| Compound | System | Theory | Remark | Quadrupole coupling C_Q of ¹⁷O [MHz] |
|---|---|---|---|---|
| low-density non-crystalline InGaZnO<sub>4</sub> (mass density 4.75 g/cm³) | O atom (bonded to 2 In and 1 Zn; 3.57 Å from the defect) at interstitial H (charge -1; as H on metal; nearest metals In at 1.8 Å, Ga at 3.0 Å, Ga at 3.0 Å, In at 3.0 Å and Zn at 3.1 Å) | LAK on r2SCAN geometries | such values missed their lab check; a learned potential made the glass; usually not the lowest form at this charge | 3.99 |